| crystal | space group | case | functional | remark | result | experiment |
|---|---|---|---|---|---|---|
| Hf2Mn3Ga | R-3m | +1% biaxial strain in the (0001) plane, other dimensions held | DFT-PBEsol | - | density of electronic states g(E) within roughly 0.2 eV on either side of the Fermi level 1.009 states/eV per atom; strain energy per atom 4.214 meV/atom; average in-plane stress (tensile positive) 4.620 GPa | - |
| SnTi2Te6 | C2/m | - | rVV10 | doubtful | density of electronic states g(E) within roughly 0.2 eV on either side of the Fermi level 0.529 states/eV per atom | - |
| CrAg3S4 | P-43m | on the lattice of CrAg3Se4 | TASK | - | density of electronic states g(E) within roughly 0.2 eV on either side of the Fermi level 0.571 states/eV per atom; DOS spin polarization near EF 61.22 %; largest atomic spin magnetic moment 2.318 Bohr magnetons | - |
| 1T-manganese diselenide | - | - | hybrid DFT (HSE06) | - | density of electronic states g(E) within roughly 0.2 eV on either side of the Fermi level 0.245 states/eV per atom; DOS spin polarization near EF 93.59 %; largest atomic spin magnetic moment 3.776 Bohr magnetons | MnSe2 (pyrite, Pa-3): ordered moment = 5 μB (for Mn) |
| KSrPdAg | Amm2 | - | HSE03 | - | density of electronic states g(E) within roughly 0.2 eV on either side of the Fermi level 0.265 states/eV per atom; mean Fermi velocity ⟨vF⟩ 4.362 10⁵ m/s | - |
| LaYPt2 | Amm2 | -0.8% biaxial strain in the (001) plane | hybrid DFT (HSE06) | - | density of electronic states g(E) within roughly 0.2 eV on either side of the Fermi level 0.564 states/eV per atom; mean Fermi velocity ⟨vF⟩ 5.393 10⁵ m/s; strain energy per atom 1.375 meV/atom; average in-plane stress (tensile positive) -1.032 GPa | - |
| HfMoS3Te | P3m1 | +1.6% biaxial strain in the (0001) plane, other dimensions held | DFT (LDA) | - | density of electronic states g(E) within roughly 0.2 eV on either side of the Fermi level 0.343 states/eV per atom; strain energy per atom 6.631 meV/atom; average in-plane stress (tensile positive) 3.400 GPa | - |
| LaSr2Ca3 | P4/mmm | - | DFT-PBEsol | - | density of electronic states g(E) within roughly 0.2 eV on either side of the Fermi level 1.440 states/eV per atom; Voigt–Reuss–Hill shear modulus 7.05 GPa; VRH Young's modulus 18.62 GPa; C11 29.50 GPa; C12 5.77 GPa; C13 16.60 GPa | - |
| Mo2AuC | R-3m | on the lattice of Nb2AuC | DFT (r2SCAN) | - | density of electronic states g(E) within roughly 0.2 eV on either side of the Fermi level 0.678 states/eV per atom; mean Fermi velocity ⟨vF⟩ 3.932 10⁵ m/s; orientationally averaged unscreened plasma frequency 4.596 eV; unscreened plasma energy in the basal plane 4.563 eV; c-axis Drude plasma frequency 4.662 eV; orientationally averaged ρλ figure of merit 10.44 10⁻¹⁶ Ω m² | - |
| CuSnBi | P6_3mc | - | LAK | doubtful: it relaxed to a cell whose proportions differ from the given one's by over 8% | density of electronic states g(E) within roughly 0.2 eV on either side of the Fermi level 0.354 states/eV per atom | - |
| In4NPAs2 | R3m | - | r2SCAN+SOC | - | density of electronic states g(E) within roughly 0.2 eV on either side of the Fermi level 0.075 states/eV per atom | - |
| CaAu2AgZn2 | P-3m1 | -1% biaxial strain in the (0001) plane | BEEF-vdW | - | density of electronic states g(E) within roughly 0.2 eV on either side of the Fermi level 0.398 states/eV per atom; average in-plane stress (tensile positive) -1.211 GPa | - |
| blue gold (AuIn2) | - | - | hybrid DFT (HSE06) | - | density of electronic states g(E) within roughly 0.2 eV on either side of the Fermi level 0.304 states/eV per atom; mean Fermi velocity ⟨vF⟩ 13.86 10⁵ m/s | - |
| Ca2Ag3 | Immm | - | BEEF-vdW | - | density of electronic states g(E) within roughly 0.2 eV on either side of the Fermi level 0.474 states/eV per atom | - |
| SrAu2Al | R-3m | on the lattice of SrPt2Al | MS-PBEl | - | density of electronic states g(E) within roughly 0.2 eV on either side of the Fermi level 0.477 states/eV per atom; mean Fermi velocity ⟨vF⟩ 7.340 10⁵ m/s | - |
| Y3HfO | Pm-3m | - | DFT (r2SCAN) | - | density of electronic states g(E) within roughly 0.2 eV on either side of the Fermi level 1.153 states/eV per atom; orientationally averaged unscreened plasma frequency 3.168 eV; orientationally averaged ρλ figure of merit 15.09 10⁻¹⁶ Ω m² | - |